First-principles data

WMo4Si3 [#140]
functional: r²SCAN
average interband ε₂ between 800 and 2500 nm: 58

InTiSe2 [R-3m]
functional: r²SCAN
ρλ product along the least favorable axis: 44.4 ×10⁻¹⁶ Ω m²
transport spin polarization Pt: 9 %

FePt2Zn [#139]
functional: r²SCAN
DOS at the Fermi level: 0.21 per eV per atom

BaAgSeBr [#166]
functional: r2SCAN+rVV10
electron effective mass mn* (density of states): 0.35 m₀
effective conduction band density of states (300 K): 5.1e+18 cm⁻³
energy separation to the next conduction band: 0.42 eV
hole effective mass: 2.2 m₀
valence band DOS mass: 4.6 m₀
effective density of states in the valence band at room temperature: 2.5e+20 cm⁻³

LaYSc6 [#187]
functional: r²SCAN
logarithmic volume derivative of the magnetic moment: 1.26
bulk modulus B: 46.4 GPa

Er7C2NI12 [#2]
functional: r2SCAN+rVV10
mean atoms-in-molecules (AIM) charge on Er: 1.83 e
mean atoms-in-molecules (AIM) charge on C: -1.50 e
mean atoms-in-molecules (AIM) charge on N: -1.77 e
mean atoms-in-molecules (AIM) charge on I: -0.67 e

Ca2Ni3PtSb4 [#115]
functional: r²SCAN
Ca-3d N(EF) per eV per Ca atom: 0.28
Ni-3d N(EF) per eV per Ni atom: 0.61
Pt-5d N(EF) per eV per Pt atom: 0.39
Sb-5s N(EF) per eV per Sb atom: 0.066
Sb-5p N(EF) per eV per Sb atom: 0.39

Cu3InS4 [Pmn21]
functional: r²SCAN
S 3p-band center vs. EF (occupied states): -3.52 eV

RhPt3B [#71]
functional: r²SCAN
spectral width of the hyperbolic regime: 0.00 eV
average interband ε₂ between 800 and 2500 nm: 52

CeMo2O8 [#164]
functional: HSE06
calculated minimum vertical gap between the valence and conduction bands: 3.69 eV
calculated band gap with SOC: 3.49 eV
calculated minimum vertical band gap in the presence of SOC: 3.50 eV

RbNa2CuO2 [#107]
functional: HSE06
calculated minimum vertical gap between the valence and conduction bands: 3.75 eV
calculated band gap with SOC: 3.24 eV

Ti8CuSb2 [C2/m]
functional: r²SCAN
plasma energy: 1.64 eV
Fermi-surface rms average of vF: 1.56 ×10⁵ m/s
product of resistivity and mean free path: 30.7 ×10⁻¹⁶ Ω m²
min. plasma freq.: 1.35 eV
plasma frequency along the direction where it is highest: 1.78 eV
electrical resistivity times electron mean free path (ρ·λ) for transport along the best axis: 26.1 ×10⁻¹⁶ Ω m²

EuCo2Ga3 [Cmcm]
functional: r²SCAN
mean atoms-in-molecules (AIM) basin volume for Eu: 20.3 Å^3
mean atoms-in-molecules (AIM) basin volume for Co: 14.3 Å^3
mean atoms-in-molecules (AIM) basin volume for Ga: 17.0 Å^3

Ag3In2Sn [#63]
functional: r²SCAN
number of 4d electrons per silver atom in filled states: 9.8
Ag 4d-band center vs. EF (occupied states): -5.18 eV
number of 5s electrons per indium atom in filled states: 1.4
In 5s-band center vs. EF (occupied states): -5.25 eV
number of 5p electrons per indium atom in filled states: 2.1
In 5p-band center vs. EF (occupied states): -3.13 eV

Cs3TlIn2Br6 [#12]
functional: r2SCAN+rVV10
V/N: 41.0 A^3/atom

Al2SnBr8 [#12]
functional: r2SCAN+rVV10
formation energy per atom: -1.12 eV/atom